DFT results

LDA run on tetragonal IrCo4 intermetallic [I4/mmm, #139], (001) facet, film 8.5 angstroms in thickness (remark: doubtful: it includes the strain energy of another functional's geometry) finished: surface energy = 3.56 J/m2
WC run on Cs2RhF4Cl2 [I4/mmm], (100) surface, 6.9 Å film (remark: doubtful: it includes the strain energy of another functional's geometry) finished: surface energy = 0.17 J/m2
MACE-MPA-0+D3(BJ) (machine-learned potential) run on orthorhombic potassium peroxide (KO) [Cmce, #64], (110) facet, film 4.8 angstroms in thickness finished: surface energy = 0.44 J/m2
HSE06 run on trigonal Sc2HfIr2 intermetallic [P-3m1, #164], (11-20) facet, film 6.7 angstroms in thickness (remark: doubtful: it includes the strain energy of another functional's geometry) finished: surface energy = 1.81 J/m2
revTPSS run on monoclinic IrSiTe (100) [P21/c, #14], film 17.3 angstroms in thickness (remark: doubtful: it includes the strain energy of another functional's geometry) finished: surface energy = 0.91 J/m2
r2SCAN run on orthorhombic ordered Cs0.75Na0.25Te (100) [Immm, #71], film 8.6 angstroms in thickness finished: surface energy = 0.23 J/m2
r2SCAN+rVV10 run on B2 ScCo (110), film 10.9 angstroms in thickness finished: surface energy = 2.05 J/m2
PBEsol run on MoP [I41md], (110) surface, 5.6 Å film finished: surface energy = 2.31 J/m2
HSE06 run on tetragonal Zr5RuFe4 intermetallic [P4/mmm, #123], (110) facet, film 4.5 angstroms in thickness (remark: doubtful: it includes the strain energy of another functional's geometry) finished: surface energy = 1.66 J/m2
r2SCAN+rVV10 run on orthorhombic lead cadmium sulfide (Pb3CdS4) [Imm2, #44], (100) facet, film 4.1 angstroms in thickness finished: surface energy = 0.35 J/m2
r2SCAN run on tetragonal Cd4AsSe2I (100) [I-42m, #121], film 6.2 angstroms in thickness finished: surface energy = 0.38 J/m2
HISS run on hexagonal BaCdOS (11-20) [P63mc, #186], film 10.4 angstroms in thickness (remark: doubtful: it includes the strain energy of another functional's geometry) finished: surface energy = 0.57 J/m2
HSE06 run on orthorhombic Ta2Rh3 intermetallic [Fdd2, #43], (010) facet, film 13.1 angstroms in thickness (remark: doubtful: it includes the strain energy of another functional's geometry) finished: surface energy = 2.94 J/m2
optB86b-vdW run on cubic zinc polonide (ZnPo) [F-43m, #216], (110) facet, film 20.0 angstroms in thickness (remark: doubtful: it includes the strain energy of another functional's geometry) finished: surface energy = 0.34 J/m2
HSEsol run on tetragonal V8W intermetallic [I4/mmm, #139], (101) facet, film 8.5 angstroms in thickness (remark: doubtful: it includes the strain energy of another functional's geometry) finished: surface energy = 2.99 J/m2
PBEsol run on Co2Pt2Ni3 [R-3m], (11-20) surface, 6.5 Å film finished: surface energy = 2.37 J/m2
r2SCAN run on orthorhombic lanthanum antimonide (La2Sb) [Pnma, #62], (001) facet, film 5.2 angstroms in thickness finished: surface energy = 0.84 J/m2
HSEsol run on HfPtNiZn [I-4m2], (100) surface, 9.9 Å film (remark: doubtful: it includes the strain energy of another functional's geometry) finished: surface energy = 2.15 J/m2
HSE06 run on orthorhombic Zr3GeO (100) [Cmcm, #63], film 5.3 angstroms in thickness (remark: doubtful: it includes the strain energy of another functional's geometry) finished: surface energy = 1.88 J/m2
r2SCAN run on tetragonal VCr8 intermetallic [I4/mmm, #139], (100) facet, film 17.0 angstroms in thickness (remark: doubtful: a missing or small moment may come from starting with too little spin, or none) finished: surface energy = 4.09 J/m2
r2SCAN run on tetragonal yttrium bismuth sulfide (Y5Bi4S) [I4/m, #87], (110) facet, film 13.6 angstroms in thickness finished: surface energy = 0.81 J/m2
EAM (force field) run on tetragonal AgCu3 intermetallic [P4/nmm, #129], (100) facet, film 4.1 angstroms in thickness finished: surface energy = 1.33 J/m2
r2SCAN+rVV10 run on WRuNiSi3 [R3m], (11-20) surface, 5.8 Å film (remark: doubtful: it includes the strain energy of another functional's geometry) finished: surface energy = 2.21 J/m2
SG4 run on tetragonal Pd7In intermetallic [I4/mmm, #139], (100) facet, film 5.9 angstroms in thickness (remark: doubtful: it includes the strain energy of another functional's geometry) finished: surface energy = 1.84 J/m2